DFT results

When a near-interface Ge DB (three Ge back bonds) with extra Cl in GeO2/Ge(001) (Ge side of interface 2, d = 1.5 Å) is calculated with hybrid DFT (HSE06) (remark: one site in one model; the site was built around H, so may be tight; a lower structure may be missing; not checked against measurements), the energy of the passivation reaction with respect to free Cl2 molecules, for a Fermi level at the center of the Ge bandgap (negative values exothermic) is -1.02 eV and the reaction energy ΔE of defect + HCl → passivated defect + 1/2 H2 (Fermi level at Ge midgap, negative when exothermic) is -0.04 eV.
We ran hybrid DFT (HSE06) on an O vacancy with added Cl near the interface of orthorhombic HfO2(100) on amorphous SiO2 (0.7 Å from interface 1, on the orthorhombic HfO2 side) (remark: one site in one model; a lower state of another sort isn't counted; not checked against measurements) and found that its ΔE_r of passivation by Cl2 gas (ΔE_r < 0 exothermic), E_F = midgap of orthorhombic HfO2 is -0.52 eV and its passivation reaction energy (negative if exothermic) from HCl, releasing 1/2 H2 (Fermi level at mid-gap of orthorhombic HfO2) is 0.46 eV.